DFT results

When Si_{Al} in AlMo6Ti [Pm-3] (1 in 4) is calculated with r²SCAN, the electronic DOS in a window of about ±0.4 eV centered on the Fermi energy is 0.676 states/eV per atom.

When Re_{Ta} in Heusler AlCo2Ta (1 in 8) is calculated with GGA-PBEsol, the electronic DOS in a window of about ±0.4 eV centered on the Fermi energy is 0.655 states/eV per atom, the spin polarization ratio near the Fermi energy is -17.22 %, the total magnetic moment per cell is 16.48 Bohr magnetons and the maximum spin magnetic moment on a single atom is 1.066 Bohr magnetons.

When Rh2SrO6 [P-31m] is calculated with r²SCAN, the electronic DOS in a window of about ±0.4 eV centered on the Fermi energy is 0.416 states/eV per atom, the spin polarization ratio near the Fermi energy is -58.29 % and the maximum spin magnetic moment on a single atom is 0.919 Bohr magnetons.

We ran rMS-RPBEl on Ba3Sr2Ca [Cmmm] and found that its electronic DOS in a window of about ±0.4 eV centered on the Fermi energy is 1.492 states/eV per atom.

When a neutral Pt vacancy in MoPtNi4 [F-43m] (24-atom cell) is calculated with rev-vdW-DF2, the electronic DOS in a window of about ±0.4 eV centered on the Fermi energy is 1.050 states/eV per atom.

When Hf3Ta4NbC8 [Cm] is calculated with HSE, the electronic DOS in a window of about ±0.4 eV centered on the Fermi energy is 0.234 states/eV per atom.

When Ge_{Cu} in AlCuPt2 [P4/mmm] (1 in 8) is calculated with r²SCAN, the electronic DOS in a window of about ±0.4 eV centered on the Fermi energy is 0.223 states/eV per atom.

When C_{B} in Ag2BaBSe4 [I-42m] (1 in 4) is calculated with HISS, the electronic DOS in a window of about ±0.4 eV centered on the Fermi energy is 0.263 states/eV per atom.

We ran r2SCAN+SOC on a neutral Pt vacancy (next to 4 Ga and 8 Pt) in HfPt6Ga [P4/mmm] (32-atom cell) and found that its electronic DOS in a window of about ±0.4 eV centered on the Fermi energy is 0.444 states/eV per atom.

We ran DFT-LDA on LiIn2BiS2 [I-4m2] and found that its electronic DOS in a window of about ±0.4 eV centered on the Fermi energy is 0.142 states/eV per atom.

We ran r²SCAN on neutral V_{Hf} in Ir3HfCa2 [P6_3/mmc] (36-atom cell) and found that its electronic DOS in a window of about ±0.4 eV centered on the Fermi energy is 0.613 states/eV per atom.

When neutral V_{Au} in Zn2Au2La [I4/mmm] (25-atom cell) is calculated with HSE, the electronic DOS in a window of about ±0.4 eV centered on the Fermi energy is 0.480 states/eV per atom.

We ran HISS on GaZr2Sb3 [P-4m2] and found that its electronic DOS in a window of about ±0.4 eV centered on the Fermi energy is 0.262 states/eV per atom.

When Sc4CP2 [Pbam] is calculated with GGA-PBEsol, the electronic DOS in a window of about ±0.4 eV centered on the Fermi energy is 0.628 states/eV per atom.

When SrRu2BGe2 [P4/mmm] is calculated with vdW-DF-cx, the electronic DOS in a window of about ±0.4 eV centered on the Fermi energy is 0.414 states/eV per atom.

We ran GGA-PBEsol on P_{Ge} (site 2 of 5) in Ge7C [Pmm2] (14.3% P) and found that its electronic DOS in a window of about ±0.4 eV centered on the Fermi energy is 0.206 states/eV per atom.

When MgAu8Ga2 [C2/m] is calculated with optB88-vdW, the electronic DOS in a window of about ±0.4 eV centered on the Fermi energy is 0.262 states/eV per atom.

When PdYGe2 [C2/m] is calculated with DFT-LDA, the electronic DOS in a window of about ±0.4 eV centered on the Fermi energy is 0.351 states/eV per atom.

When Zr substituting for Ta in TiTaV2Ge2 [P4mm] (1 in 4) is calculated with HSE, the electronic DOS in a window of about ±0.4 eV centered on the Fermi energy is 0.328 states/eV per atom.

When neutral O_{i} in SnGaNi [F-43m] (24-atom cell) is calculated with r²SCAN, the electronic DOS in a window of about ±0.4 eV centered on the Fermi energy is 0.392 states/eV per atom.

We ran HSE on Pt4TiZr2Si4 [Immm] and found that its electronic DOS in a window of about ±0.4 eV centered on the Fermi energy is 0.182 states/eV per atom and its ΔH_mix relative to Zr3Pt4Si4 (Immm) and Ti3Pt4Si4 (Immm) is 39.30 meV atom⁻¹.

We ran GGA-PBEsol on Hg_{In} in Cu3Au-type InPt3 (1 in 8) and found that its electronic DOS in a window of about ±0.4 eV centered on the Fermi energy is 0.723 states/eV per atom.

We ran MS0 on neutral V_{Al} (8-fold site) in Al3CoRu2 [P4/mmm] (24-atom cell) and found that its electronic DOS in a window of about ±0.4 eV centered on the Fermi energy is 0.753 states/eV per atom.

When Cr_{Pt} in L10 MnPt (1 in 16) is calculated with r²SCAN, the electronic DOS in a window of about ±0.4 eV centered on the Fermi energy is 0.397 states/eV per atom, the spin polarization ratio near the Fermi energy is 2.49 %, the total magnetic moment per cell is 4.174 Bohr magnetons and the maximum spin magnetic moment on a single atom is 3.786 Bohr magnetons.

We ran DFT-LDA on neutral La_{Ag} in ZnAg2La5 [I4/mcm] (32-atom cell) and found that its electronic DOS in a window of about ±0.4 eV centered on the Fermi energy is 1.121 states/eV per atom.

When Ni_{In} in blue gold (In2Au) (1 in 16) is calculated with r2SCAN+rVV10, the electronic DOS in a window of about ±0.4 eV centered on the Fermi energy is 0.404 states/eV per atom.

When neutral V_{Au} (10-fold site) in CuAu6 [P4/mmm] (28-atom cell) is calculated with GGA-PBEsol, the electronic DOS in a window of about ±0.4 eV centered on the Fermi energy is 0.295 states/eV per atom.

When Re_{Ti} in titanium(III) nitride (1 in 16) is calculated with GGA-PBEsol, the electronic DOS in a window of about ±0.4 eV centered on the Fermi energy is 0.433 states/eV per atom.

When Al2Cu2PtCoZr2 [P-4m2] is calculated with r²SCAN, the electronic DOS in a window of about ±0.4 eV centered on the Fermi energy is 0.560 states/eV per atom.

We ran rev-vdW-DF2 on Sc4Pt2CuCd [C2/m] and found that its electronic DOS in a window of about ±0.4 eV centered on the Fermi energy is 0.696 states/eV per atom.

When Fe_{Nb} in MoNbSe2Te2 [P-6m2] (1 in 4) is calculated with GGA-PBEsol, the electronic DOS in a window of about ±0.4 eV centered on the Fermi energy is 0.418 states/eV per atom.

When Sn substituting for Si (4-fold site) in ScPt2Si2 [P4/nmm] (1 in 16) is calculated with HSE, the electronic DOS in a window of about ±0.4 eV centered on the Fermi energy is 0.332 states/eV per atom.